{"formula": "HfTi4C5 (hafnium titanium carbide)", "sg": "C2/m", "case": "(110) surface, 8.8 Å film", "xc": "DFT (PBEsol)", "vacuum work function [eV]": 4.0}
{"formula": "MgCd2HgTe4", "sg": "I-42m", "case": "Ga substituting for Hg, 1 in 4", "xc": "r²SCAN+D3(BJ)-ATM", "theoretical electronic gap between occupied and empty levels [eV]": 0.000}
{"formula": "ZrPtIn", "sg": "F-43m", "case": "Ni substituting for Pt, 1 in 8", "xc": "r2SCAN meta-GGA", "unit-cell parameter a [Å]": 6.379, "average of the 8 shortest interatomic distances from the doping site [Å]": 2.659, "relative change in volume per atom [%]": -1.439}
{"formula": "NaRhSe2 (sodium rhodium selenide)", "sg": "R-3m", "xc": "PET-OMat-S (machine-learned potential)", "minimum optical phonon frequency ω_min at the Γ point (imaginary modes negative) [1/cm]": 105.6}
{"formula": "RuO2", "sg": "P42/mnm", "case": "Co substituting for Ru, 12.5% Co", "xc": "r²SCAN+SOC", "mean density of states in a window of roughly ±0.4 eV centred on EF [states/eV per atom]": 0.574}
{"formula": "Hf2Si (dihafnium silicide)", "case": "slab cut parallel to the (100) plane, about 10 Å thick, with Ti for the outermost Hf", "xc": "vdW-DF-cx", "vacuum work function [eV]": 2.8}
{"formula": "CsZnAs (cesium zinc arsenide)", "sg": "C2/m", "case": "(010) surface, 6.3 Å film", "xc": "DFT (PBEsol)", "valence band maximum below the vacuum level [eV]": 3.6}
{"formula": "wurtz-stannite CdCu2SiS4", "case": "Se atom occupying a Cu lattice site, 1 in 8", "xc": "r2SCAN meta-GGA", "ΔE_sub [eV]": 2.5}
{"formula": "PtAu3 intermetallic", "sg": "P-6m2", "xc": "r2SCAN meta-GGA", "enthalpy of formation [eV per atom]": 0.0}
{"formula": "Mg3AgCu2 intermetallic", "sg": "P4/mmm", "xc": "r²SCAN+SOC", "mean density of states in a window of roughly ±0.4 eV centred on EF [states/eV per atom]": 0.288}
{"formula": "RbScHgBr6 (rubidium scandium mercury bromide)", "sg": "P312", "case": "(11-20) surface, 10.6 Å film", "xc": "PET-OMAD-S (machine-learned potential)", "surface formation energy [J m-2]": 0.1}
{"formula": "Y2ZnSi (yttrium zinc silicide)", "sg": "C2/m", "xc": "DFT (PBEsol)", "mean density of states in a window of roughly ±0.4 eV centred on EF [states/eV per atom]": 0.507}